{"formula": "O vacancy near the a-Al₂O₃/monolayer-WSe₂ interface", "case": "within a-Al₂O₃, 4.1 Å beyond interface 1, first shell of 4 Al", "xc": "HSE06+D3(BJ)", "remark": "one site in one model; one charge is only metastable; the glass itself may hold the carrier; includes a wider rearrangement of the stack; not converged with the cell's size; an unsure charge correction; a lower structure may be missing; this method missed its lab check; includes rebonding", "ΔQ = (Σ mi ΔR_i²)^½ between charge states +2 and 0 [amu^½ Å]": 11.8}
{"formula": "amorphous In-Ga oxide (In:Ga = 1:1)", "case": "In atom (with a share of the trapped electrons; neighbours O at 2.08, 2.16, 2.18 and 2.40 Å; nearest metal Ga at 2.95 Å; 1.98 Å from the defect) at an O vacancy (charge 0; the missing O was bonded to 2 In and 1 Ga; nearest metals Ga at 1.6 Å, In at 2.0 Å, In at 2.3 Å, In at 3.6 Å and In at 3.7 Å)", "xc": "HSE06 ΔSCF on r²SCAN geometries", "remark": "not checked against measurements; a learned potential made the glass", "core-electron binding energy shift ΔCEBE of In 3d from the In mean in the defect-free film [eV]": 0.16}
{"formula": "amorphous In-Ga-Zn-O (In:Ga:Zn = 5:1:3)", "case": "O atom (bonded to 4 In; 3.95 Å from the defect) at an O vacancy (charge 0; the missing O was bonded to 3 In and 1 Zn; nearest metals Zn at 1.7 Å, In at 2.0 Å, In at 2.2 Å, In at 2.8 Å and Zn at 3.0 Å)", "xc": "r2SCAN meta-GGA", "remark": "such values missed their lab check; a learned potential made the glass; it may ionize in a larger cell", "electric quadrupole coupling constant C_Q of the O-17 nucleus [MHz]": -2.28, "quadrupolar asymmetry parameter ηQ": 0.77}
{"formula": "SiH₂I₂* on rutile TiO₂(110) chlorinated with 2.6 on-top and 2.6 bridging Cl per nm²", "case": "molecularly adsorbed at 0.87 per nm²", "xc": "HSE06-D3//r²SCAN+rVV10", "remark": "not checked against measurements; depends on the slab's thickness", "E_ads (negative for stable adsorption) [eV]": -1.16}
{"formula": "clean Cu₂O(111) surface", "case": "surface Cu atom (bonded to O; 1.2 Å below the adsorbate-free surface's top heavy atom) beside reacted AlMe2(OiPr) (split into C4H10AlO (on Cu and O) and CH3 (on O)), coverage = 0.81/nm2", "xc": "PBEsol ΔSCF on r²SCAN+rVV10 geometries", "remark": "its lab check passed, but had no case like this; another termination may be more stable; the surface is metastable, as it has a lower form; includes a rearrangement of the slab; its calibration, in a metal, may not carry over; other products may be lower; less sure for a transition metal in a compound", "EB(Cu 2p3/2) (adsorbate-free surface E_vac = 0, calibrated to one experimental line) [eV]": 937.44}
{"formula": "Ru(0001), with a full layer of H in fcc hollows", "case": "recoil ejection of Ru from the surface, Ru given momentum along the outward surface normal, 9 Ru-Ru and 3 Ru-H bonds to the rest of the surface, Δz = 1.04 Å below the highest atom, 1.01 nm² cell, 0 K", "xc": "r²SCAN molecular dynamics", "remark": "this method missed its lab check on differences between elements' cohesive energies; it probably has to squeeze past another atom; from the kinematics of one elastic head-on hit from behind, so not a sputtering threshold", "minimum He ion energy needed to transfer the threshold recoil energy [eV]": 57.2, "minimum Ne ion energy needed to transfer the threshold recoil energy [eV]": 15.1, "minimum Ar ion energy needed to transfer the threshold recoil energy [eV]": 10.3, "minimum Kr ion energy needed to transfer the threshold recoil energy [eV]": 8.45, "minimum Xe ion energy needed to transfer the threshold recoil energy [eV]": 8.52, "electron energy Ee required to produce the threshold recoil in a head-on elastic collision [keV]": 299}
{"formula": "gaseous AlF(NH2)", "case": "name: amidofluoroaluminium", "xc": "binary-encounter-Bethe (BEB) theory on Hartree-Fock orbitals with an ωB97M-V threshold", "remark": "this method missed its lab check", "maximum total electron-impact ionization cross section [Å²]": 6.18}
{"formula": "amorphous gallium-zinc oxide (5:1 Ga:Zn)", "case": "Ga atom (with a share of the trapped electrons; neighbours O at 1.84, 1.89 and 2.04 Å; H at 2.20 Å; nearest metal Ga at 2.39 Å; 1.92 Å from the defect) at an O vacancy holding one H (charge -1; as H on metal; the missing O was bonded to 3 Ga; nearest metals Ga at 1.9 Å, Ga at 2.0 Å, Ga at 2.5 Å, Ga at 2.9 Å and Zn at 3.0 Å)", "xc": "LAK ΔSCF on r²SCAN geometries", "remark": "not checked against measurements; a learned potential made the glass; metals trap two of the electrons; includes a lasting rearrangement of the glass; without the cell's charged background, about 0.2 eV higher per unit of positive charge", "core-electron binding energy shift ΔCEBE of Ga 2p from the Ga mean in the defect-free film [eV]": -0.93}
{"formula": "amorphous In-Ga-Zn oxide (In:Ga:Zn = 3:2:1)", "case": "O atom (neighbours Ga at 1.83 Å (which has 4 O), Ga at 1.88 Å (4 O), Ga at 1.92 Å (5 O); 2.4 Å from the defect) at an O vacancy (charge 0; the missing O was bonded to 2 In and 2 Ga; nearest metals In at 1.9 Å, Ga at 2.2 Å, In at 2.3 Å, Ga at 2.4 Å and In at 2.9 Å)", "xc": "LAK with a full core hole on r²SCAN geometries", "remark": "such values missed their lab check; a learned potential made the glass", "ΔE_onset (O K-edge XAS, relative to the same atom without the defect) [eV]": -0.01, "shift in the center of gravity of the O K-edge absorption relative to the same atom without the defect [eV]": -0.05}
{"formula": "Ir(acac)3* → Ir(acac)2* + acac* on Zn-precovered Ir(111) (15.5 Zn/nm²)", "case": "1.61 nm² cell, acac: acetylacetonate", "xc": "harmonic transition-state theory on RPBE//rev-vdW-DF2", "remark": "may be too fast, as any rise to the separated fragments isn't counted", "log₁₀ of the surface reaction probability per collision from the gas phase at 300 °C": -39.4}
{"formula": "Rh", "sg": "Fm-3m", "case": "step along [1-12] on the (110) surface, unreconstructed, one layer high, from the vicinal (7 5 -1) surface with terraces 6.5 Å wide", "xc": "DFT (PBEsol)", "remark": "rough, as it depends on the slab's thickness; such dipoles came out smaller than the few measured ones", "step dipole moment per repeat unit (positive when it reduces the work function) [D]": -0.019}
{"formula": "low quartz (silicon dioxide)", "case": "Hᵢ-Sn_Si complex, M_tot = 1 μ_B at q = 0, M_tot = 0 μ_B at q = -1", "xc": "HSE06 hybrid DFT", "remark": "it has rearranged away from the named sites; such energies were too low in their lab check", "vertical transition energy for radiative electron capture, initial charge state 0 [eV]": 1.58, "Franck-Condon photoionization energy for electron release from charge -1 [eV]": 4.84, "vertical luminescence energy for valence-band hole capture, initial defect charge -1 [eV]": 2.98, "vertical optical transition energy for hole ionization at q = 0 [eV]": 6.25}